Fm-3m Pd(111) on P6/mmm SrPd5(0001); r2SCAN+rVV10; work of separation (WoS): 3.42 J m-2; minimum distance across the interface d$_{min}$: 2.71 Å; work function difference (Pd minus SrPd$_{5}$): 0.288 eV
Im$\bar{3}$m Mo(100) deposited on Pm$\bar{3}$m Na$_{3}$OCl(100); r2SCAN+rVV10; minimum distance across the interface d$_{min}$: 2.01 Å; interfacial dipole: 2.37 eV